CdZnSi2P4 (space group I-4) / r²SCAN + SOC / Seebeck coefficient at zero doping and 900 K with 1/τ(E) ∝ DOS(E): -727 μV/K
RhAsSe (space group P213, No. 198) / HSE06 + SOC / Seebeck coefficient at zero doping and 900 K with 1/τ(E) ∝ DOS(E): 611 μV/K
PbSe2 (space group I4/mcm, No. 140) / r²SCAN + SOC (remark: The undoped crystal's own electrons and holes change the coefficient by 10 μV/K or more up to 10²⁰ per cm³ at 300 K, up to 10²⁰ at 600 K and up to 10²⁰ at 900 K, and the second set's often at heavier doping and lower temperature too. Those values, of which some even have their sign reversed, hang on the overlap, and on giving electrons and holes the same relaxation time. r2SCAN can close a real gap. HSE06 gives these bands no gap) / Seebeck coefficient at zero doping and 300 K with 1/τ(E) ∝ DOS(E): -55 μV/K / Seebeck coefficient at zero doping and 600 K with 1/τ(E) ∝ DOS(E): -62 μV/K / Seebeck coefficient at zero doping and 900 K with 1/τ(E) ∝ DOS(E): -57 μV/K
CaRu2As2 (space group I4/mmm, No. 139) / r²SCAN + SOC (remark: The undoped crystal's own electrons and holes change the coefficient by 10 μV/K or more up to 10²¹ per cm³ at 300 K, up to 10²¹ at 600 K and up to 10²¹ at 900 K, and the second set's often at heavier doping and lower temperature too. Those values, of which some even have their sign reversed, hang on the overlap, and on giving electrons and holes the same relaxation time. r2SCAN can close a real gap. HSE06 gives these bands no gap) / Seebeck coefficient at zero doping and 300 K with 1/τ(E) ∝ DOS(E): -3 μV/K / Seebeck coefficient at zero doping and 600 K with 1/τ(E) ∝ DOS(E): -5 μV/K / Seebeck coefficient at zero doping and 900 K with 1/τ(E) ∝ DOS(E): -9 μV/K
SrSnTa2O7 (space group I-4m2) / HSE06 + SOC / Seebeck coefficient at zero doping and 900 K with 1/τ(E) ∝ DOS(E): -512 μV/K
Ba2MgSbAs (space group Cmc21, No. 36) / r²SCAN + SOC (remark: The undoped crystal's own electrons and holes change the coefficient by 10 μV/K or more up to 10¹⁸ per cm³ at 900 K, and the second set's often at heavier doping and lower temperature too. Those values hang on the gap, and on giving electrons and holes the same relaxation time. r2SCAN usually makes a gap too narrow. HSE06 gives these bands a gap of 1.24 eV) / Seebeck coefficient at zero doping and 600 K with 1/τ(E) ∝ DOS(E): -513 μV/K / Seebeck coefficient at zero doping and 900 K with 1/τ(E) ∝ DOS(E): -425 μV/K
InGa3N4 (space group P3m1) / r²SCAN + SOC (remark: The undoped crystal's own electrons and holes change the coefficient by 10 μV/K or more up to 10¹⁸ per cm³ at 900 K, and the second set's often at heavier doping and lower temperature too. Those values hang on the gap, and on giving electrons and holes the same relaxation time. r2SCAN usually makes a gap too narrow. HSE06 gives these bands a gap of 1.85 eV) / Seebeck coefficient at zero doping and 600 K with 1/τ(E) ∝ DOS(E): -853 μV/K / Seebeck coefficient at zero doping and 900 K with 1/τ(E) ∝ DOS(E): -559 μV/K
NiGeS3 (space group C2/m) / r²SCAN + SOC (remark: The undoped crystal's own electrons and holes change the coefficient by 10 μV/K or more up to 10¹⁹ per cm³ at 900 K, and the second set's often at heavier doping and lower temperature too. Those values, of which some even have their sign reversed, hang on the gap, and on giving electrons and holes the same relaxation time. r2SCAN usually makes a gap too narrow) / Seebeck coefficient at zero doping and 600 K with 1/τ(E) ∝ DOS(E): -784 μV/K / Seebeck coefficient at zero doping and 900 K with 1/τ(E) ∝ DOS(E): -529 μV/K
SrZnAsF (space group P4/nmm, No. 129) / r²SCAN + SOC (remark: The undoped crystal's own electrons and holes change the coefficient by 10 μV/K or more up to 10¹⁸ per cm³ at 900 K, and the second set's often at heavier doping and lower temperature too. Those values hang on the gap, and on giving electrons and holes the same relaxation time. r2SCAN usually makes a gap too narrow. HSE06 gives these bands a gap of 1.42 eV) / Seebeck coefficient at zero doping and 600 K with 1/τ(E) ∝ DOS(E): -780 μV/K / Seebeck coefficient at zero doping and 900 K with 1/τ(E) ∝ DOS(E): -539 μV/K
K5CuSb2 (space group R-3m, No. 166) / HSE06 + SOC / Seebeck coefficient at zero doping and 900 K with 1/τ(E) ∝ DOS(E): -750 μV/K
Sr2SnTe3 (space group Immm, No. 71) / r²SCAN + SOC (remark: The undoped crystal's own electrons and holes change the coefficient by 10 μV/K or more up to 10¹⁸ per cm³ at 900 K, and the second set's often at heavier doping and lower temperature too. Those values hang on the gap, and on giving electrons and holes the same relaxation time. r2SCAN usually makes a gap too narrow. HSE06 gives these bands a gap of 1.56 eV) / Seebeck coefficient at zero doping and 900 K with 1/τ(E) ∝ DOS(E): -638 μV/K
CuGaSeS (space group I212121, No. 24) / r²SCAN + SOC (remark: The undoped crystal's own electrons and holes change the coefficient by 10 μV/K or more up to 10¹⁸ per cm³ at 900 K, and the second set's often at heavier doping and lower temperature too. Those values hang on the gap, and on giving electrons and holes the same relaxation time. r2SCAN usually makes a gap too narrow. HSE06 gives these bands a gap of 1.72 eV) / Seebeck coefficient at zero doping and 600 K with 1/τ(E) ∝ DOS(E): -749 μV/K / Seebeck coefficient at zero doping and 900 K with 1/τ(E) ∝ DOS(E): -484 μV/K